Calculated properties

Q: What does r2SCAN+rVV10 give for BaTh2S5 (P21/c)?
A: The enthalpy of formation is -2.42 eV per atom.

Task: estimate the r²SCAN result for Y5Si4 (#14).
Answer: enthalpy of formation -0.83 eV per atom